DFT results

crystal & symmetry & theory & remark & E_mix (ref. CdCl₂ and CdBr₂, both P4̄m2) [meV/atom] \\
\hline
orthorhombic CdBrCl & Pmm2, orthorhombic & DFT (r2SCAN) & doubtful: it includes the strain energy of another functional's geometry & 1.880 \\